DFT results

compound & case & theory & remark & result \\
\hline
alpha-quartz SiO$_{2}$(0001) bearing 9.7 geminal silanol groups per square nanometer & surface O atom (bonded to H and Si, and to Ta of the adsorbate; donating an H bond to O; 0.2 Å above the adsorbate-free surface's top heavy atom) beside intact adsorbed TaCl5, adsorbed at a surface density of 0.70 × 10¹⁴ per cm² & r2SCAN+rVV10 & - & O-H bond distance 0.99 Å; O-Si bond distance 1.68 Å; interatomic distance of the O-Ta bond (substrate to adsorbate) 2.28 Å; H···O distance as donor D in D–H···O 1.84 Å \\
amorphous Al$_{2}$O$_{3}$ surface at a coverage of 7.2 OH per nm² & O atom (bonded to H and C; donating an H bond to O) of intact adsorbed acetic acid, adsorbed at a surface density of 0.90 × 10¹⁴ per cm² & r2SCAN+rVV10 & one small patch, and a learned potential made the glass; the surface is metastable, as it has a lower form & O-H bond distance 1.05 Å; O-C bond distance 1.29 Å; H···O distance as donor D in D–H···O 1.50 Å; vertical distance above the highest heavy atom of the adsorbate-free surface 1.3 Å \\